Computed values

crystal & system & theory & remark & defect correlation energy U_eff [eV] \\
\hline
O_i in a-InGaZnO$_{4}$ (quench rate 270 K/ps) & at a site where it rests at charge 0 as a peroxide ion, with O bonded to Zn at 2.02 Å, Ga at 2.06 Å, and O bonded to Ga at 1.98 Å, Zn at 2.03 Å & r²SCAN & a learned potential made the glass; not checked against measurements, and a related check on crystals missed; a single hole may be bound too weakly; one site in one model; includes a lasting rearrangement of the glass & 0.09 \\